{"formula": "non-crystalline SbSe (atomic ratio Sb:Se = 54:46)", "xc": "r²SCAN+rVV10", "remark": "a learned potential made the glass; this method failed its lab check; its conductivities tend to be low", "Allen–Feldman thermal conductivity κAF at T = 600 K [W/mK]": 0.193}
{"formula": "non-crystalline Zn26.7In14.4W2.6O56.2", "xc": "r²SCAN+rVV10", "remark": "a learned potential made the glass; this method failed its lab check; its conductivities tend to be low", "Allen–Feldman thermal conductivity κAF at T = 100 K [W/mK]": 0.439, "Allen–Feldman thermal conductivity κAF at T = 150 K [W/mK]": 0.564, "Allen–Feldman thermal conductivity κAF at T = 200 K [W/mK]": 0.648, "Allen–Feldman thermal conductivity κAF at T = 250 K [W/mK]": 0.704, "Allen–Feldman thermal conductivity κAF at T = 400 K [W/mK]": 0.789, "Allen–Feldman thermal conductivity κAF at T = 500 K [W/mK]": 0.814}
{"formula": "non-crystalline Al33Sr8.8O58.2", "xc": "r²SCAN+rVV10", "remark": "a learned potential made the glass; this method failed its lab check; its conductivities tend to be low", "Allen–Feldman thermal conductivity κAF at T = 100 K [W/mK]": 0.450, "Allen–Feldman thermal conductivity κAF at T = 150 K [W/mK]": 0.664, "Allen–Feldman thermal conductivity κAF at T = 200 K [W/mK]": 0.821, "Allen–Feldman thermal conductivity κAF at T = 250 K [W/mK]": 0.935, "Allen–Feldman thermal conductivity κAF at T = 400 K [W/mK]": 1.13, "Allen–Feldman thermal conductivity κAF at T = 500 K [W/mK]": 1.19}
{"formula": "amorphous Sb27Ge5Se68", "xc": "r²SCAN+rVV10", "remark": "a learned potential made the glass; this method failed its lab check; its conductivities tend to be low", "Allen–Feldman thermal conductivity κAF at T = 100 K [W/mK]": 0.141, "Allen–Feldman thermal conductivity κAF at T = 150 K [W/mK]": 0.149, "Allen–Feldman thermal conductivity κAF at T = 200 K [W/mK]": 0.152, "Allen–Feldman thermal conductivity κAF at T = 250 K [W/mK]": 0.154, "Allen–Feldman thermal conductivity κAF at T = 400 K [W/mK]": 0.156, "Allen–Feldman thermal conductivity κAF at T = 500 K [W/mK]": 0.156}
{"formula": "amorphous B71N29 at 2.458 g/cm³", "xc": "r²SCAN+rVV10", "remark": "a learned potential made the glass; this method failed its lab check; its conductivities tend to be low", "Allen–Feldman thermal conductivity κAF at T = 600 K [W/mK]": 2.42}
{"formula": "non-crystalline Sn17.9Ga10.5Hf6.7O64.9", "xc": "r²SCAN+rVV10", "remark": "a learned potential made the glass; this method failed its lab check; its conductivities tend to be low", "Allen–Feldman thermal conductivity κAF at T = 600 K [W/mK]": 0.948}
{"formula": "non-crystalline Si26.7La14.4O26.5N32.4", "xc": "r²SCAN+rVV10", "remark": "a learned potential made the glass; this method failed its lab check; its conductivities tend to be low", "Allen–Feldman thermal conductivity κAF at T = 600 K [W/mK]": 0.868}
{"formula": "non-crystalline Si:H (76 at.% Si and 24 at.% H, 2.329 g/cc)", "xc": "r²SCAN+rVV10", "remark": "a learned potential made the glass; this method failed its lab check; its conductivities tend to be low", "Allen–Feldman thermal conductivity κAF at T = 100 K [W/mK]": 0.380, "Allen–Feldman thermal conductivity κAF at T = 150 K [W/mK]": 0.488, "Allen–Feldman thermal conductivity κAF at T = 200 K [W/mK]": 0.555, "Allen–Feldman thermal conductivity κAF at T = 250 K [W/mK]": 0.597, "Allen–Feldman thermal conductivity κAF at T = 400 K [W/mK]": 0.655, "Allen–Feldman thermal conductivity κAF at T = 500 K [W/mK]": 0.671}
{"formula": "non-crystalline Y13.5Zr13.1La10.8O62.6", "xc": "r²SCAN+rVV10", "remark": "a learned potential made the glass; this method failed its lab check; its conductivities tend to be low", "Allen–Feldman thermal conductivity κAF at T = 100 K [W/mK]": 0.449, "Allen–Feldman thermal conductivity κAF at T = 150 K [W/mK]": 0.615, "Allen–Feldman thermal conductivity κAF at T = 200 K [W/mK]": 0.727, "Allen–Feldman thermal conductivity κAF at T = 250 K [W/mK]": 0.802, "Allen–Feldman thermal conductivity κAF at T = 400 K [W/mK]": 0.913, "Allen–Feldman thermal conductivity κAF at T = 500 K [W/mK]": 0.944}
{"formula": "non-crystalline SiC:H (6 at.% Si, 78 at.% C and 16 at.% H, 2.163 g/cc)", "xc": "r²SCAN+rVV10", "remark": "a learned potential made the glass; this method failed its lab check; its conductivities tend to be low", "Allen–Feldman thermal conductivity κAF at T = 100 K [W/mK]": 0.399, "Allen–Feldman thermal conductivity κAF at T = 150 K [W/mK]": 0.675, "Allen–Feldman thermal conductivity κAF at T = 200 K [W/mK]": 0.924, "Allen–Feldman thermal conductivity κAF at T = 250 K [W/mK]": 1.14, "Allen–Feldman thermal conductivity κAF at T = 400 K [W/mK]": 1.57, "Allen–Feldman thermal conductivity κAF at T = 500 K [W/mK]": 1.74}
{"formula": "non-crystalline GeAsSbTe (atomic ratio Ge:As:Sb:Te = 22:29:10:39)", "xc": "r²SCAN+rVV10", "remark": "a learned potential made the glass; this method failed its lab check; its conductivities tend to be low", "Allen–Feldman thermal conductivity κAF at T = 100 K [W/mK]": 0.137, "Allen–Feldman thermal conductivity κAF at T = 150 K [W/mK]": 0.143, "Allen–Feldman thermal conductivity κAF at T = 200 K [W/mK]": 0.145, "Allen–Feldman thermal conductivity κAF at T = 250 K [W/mK]": 0.146, "Allen–Feldman thermal conductivity κAF at T = 400 K [W/mK]": 0.148, "Allen–Feldman thermal conductivity κAF at T = 500 K [W/mK]": 0.148}
{"formula": "non-crystalline Al29Zr4Si3.6Li3.2O60.2", "xc": "r²SCAN+rVV10", "remark": "a learned potential made the glass; this method failed its lab check; its conductivities tend to be low", "Allen–Feldman thermal conductivity κAF at T = 100 K [W/mK]": 0.514, "Allen–Feldman thermal conductivity κAF at T = 150 K [W/mK]": 0.794, "Allen–Feldman thermal conductivity κAF at T = 200 K [W/mK]": 1.01, "Allen–Feldman thermal conductivity κAF at T = 250 K [W/mK]": 1.17, "Allen–Feldman thermal conductivity κAF at T = 400 K [W/mK]": 1.43, "Allen–Feldman thermal conductivity κAF at T = 500 K [W/mK]": 1.52}
{"formula": "non-crystalline La18.2Zr14.5Hf3.6O63.6", "xc": "r²SCAN+rVV10", "remark": "a learned potential made the glass; this method failed its lab check; its conductivities tend to be low", "Allen–Feldman thermal conductivity κAF at T = 100 K [W/mK]": 0.425, "Allen–Feldman thermal conductivity κAF at T = 150 K [W/mK]": 0.577, "Allen–Feldman thermal conductivity κAF at T = 200 K [W/mK]": 0.683, "Allen–Feldman thermal conductivity κAF at T = 250 K [W/mK]": 0.754, "Allen–Feldman thermal conductivity κAF at T = 400 K [W/mK]": 0.859, "Allen–Feldman thermal conductivity κAF at T = 500 K [W/mK]": 0.890}
{"formula": "non-crystalline Hf18.3Si12.2Al3.4O66.1", "xc": "r²SCAN+rVV10", "remark": "a learned potential made the glass; this method failed its lab check; its conductivities tend to be low", "Allen–Feldman thermal conductivity κAF at T = 100 K [W/mK]": 0.331, "Allen–Feldman thermal conductivity κAF at T = 150 K [W/mK]": 0.456, "Allen–Feldman thermal conductivity κAF at T = 200 K [W/mK]": 0.549, "Allen–Feldman thermal conductivity κAF at T = 250 K [W/mK]": 0.620, "Allen–Feldman thermal conductivity κAF at T = 400 K [W/mK]": 0.743, "Allen–Feldman thermal conductivity κAF at T = 500 K [W/mK]": 0.786}
{"formula": "non-crystalline Al16.7Nb16.7O66.7", "xc": "r²SCAN+rVV10", "remark": "a learned potential made the glass; this method failed its lab check; its conductivities tend to be low", "Allen–Feldman thermal conductivity κAF at T = 100 K [W/mK]": 0.433, "Allen–Feldman thermal conductivity κAF at T = 150 K [W/mK]": 0.615, "Allen–Feldman thermal conductivity κAF at T = 200 K [W/mK]": 0.747, "Allen–Feldman thermal conductivity κAF at T = 250 K [W/mK]": 0.844, "Allen–Feldman thermal conductivity κAF at T = 400 K [W/mK]": 1.01, "Allen–Feldman thermal conductivity κAF at T = 500 K [W/mK]": 1.07}
{"formula": "non-crystalline Ti16.3La10.9Nb6.8O66", "xc": "r²SCAN+rVV10", "remark": "a learned potential made the glass; this method failed its lab check; its conductivities tend to be low", "Allen–Feldman thermal conductivity κAF at T = 600 K [W/mK]": 0.984}
{"formula": "non-crystalline Hf15.3La13.8Zr9.2O46.3N15.4", "xc": "r²SCAN+rVV10", "remark": "a learned potential made the glass; this method failed its lab check; its conductivities tend to be low", "Allen–Feldman thermal conductivity κAF at T = 600 K [W/mK]": 0.851}
{"formula": "non-crystalline Al26.4Zr9.1Si2.3O62.3", "xc": "r²SCAN+rVV10", "remark": "a learned potential made the glass; this method failed its lab check; its conductivities tend to be low", "Allen–Feldman thermal conductivity κAF at T = 100 K [W/mK]": 0.482, "Allen–Feldman thermal conductivity κAF at T = 150 K [W/mK]": 0.737, "Allen–Feldman thermal conductivity κAF at T = 200 K [W/mK]": 0.933, "Allen–Feldman thermal conductivity κAF at T = 250 K [W/mK]": 1.08, "Allen–Feldman thermal conductivity κAF at T = 400 K [W/mK]": 1.32, "Allen–Feldman thermal conductivity κAF at T = 500 K [W/mK]": 1.40}
{"formula": "non-crystalline Si23.2Zn8.7Ti4.3O63.8", "xc": "r²SCAN+rVV10", "remark": "a learned potential made the glass; this method failed its lab check; its conductivities tend to be low", "Allen–Feldman thermal conductivity κAF at T = 600 K [W/mK]": 0.909}
{"formula": "amorphous Hf62Zr38 oxide", "xc": "r²SCAN+rVV10", "remark": "a learned potential made the glass; this method failed its lab check; its conductivities tend to be low", "Allen–Feldman thermal conductivity κAF at T = 100 K [W/mK]": 0.426, "Allen–Feldman thermal conductivity κAF at T = 150 K [W/mK]": 0.600, "Allen–Feldman thermal conductivity κAF at T = 200 K [W/mK]": 0.731, "Allen–Feldman thermal conductivity κAF at T = 250 K [W/mK]": 0.826, "Allen–Feldman thermal conductivity κAF at T = 400 K [W/mK]": 0.979, "Allen–Feldman thermal conductivity κAF at T = 500 K [W/mK]": 1.03}
{"formula": "non-crystalline SiNO (atomic ratio Si:N:O = 42:53:5, 2.909 g/cc)", "xc": "r²SCAN+rVV10", "remark": "a learned potential made the glass; this method failed its lab check; its conductivities tend to be low", "Allen–Feldman thermal conductivity κAF at T = 600 K [W/mK]": 1.74}
{"formula": "non-crystalline Sn21.7Zn8.6In7.1O62.6", "xc": "r²SCAN+rVV10", "remark": "a learned potential made the glass; this method failed its lab check; its conductivities tend to be low", "Allen–Feldman thermal conductivity κAF at T = 100 K [W/mK]": 0.437, "Allen–Feldman thermal conductivity κAF at T = 150 K [W/mK]": 0.577, "Allen–Feldman thermal conductivity κAF at T = 200 K [W/mK]": 0.674, "Allen–Feldman thermal conductivity κAF at T = 250 K [W/mK]": 0.742, "Allen–Feldman thermal conductivity κAF at T = 400 K [W/mK]": 0.847, "Allen–Feldman thermal conductivity κAF at T = 500 K [W/mK]": 0.878}
{"formula": "non-crystalline Si31Ca3.4O65.5", "xc": "r²SCAN+rVV10", "remark": "a learned potential made the glass; the cells have voids; this method failed its lab check; its conductivities tend to be low", "Allen–Feldman thermal conductivity κAF at T = 100 K [W/mK]": 0.453, "Allen–Feldman thermal conductivity κAF at T = 150 K [W/mK]": 0.628, "Allen–Feldman thermal conductivity κAF at T = 200 K [W/mK]": 0.751, "Allen–Feldman thermal conductivity κAF at T = 250 K [W/mK]": 0.839, "Allen–Feldman thermal conductivity κAF at T = 400 K [W/mK]": 0.997, "Allen–Feldman thermal conductivity κAF at T = 500 K [W/mK]": 1.05}
{"formula": "non-crystalline GaTeSeS (atomic ratio Ga:Te:Se:S = 22:21:27:30)", "xc": "r²SCAN+rVV10", "remark": "a learned potential made the glass; this method failed its lab check; its conductivities tend to be low", "Allen–Feldman thermal conductivity κAF at T = 600 K [W/mK]": 0.162}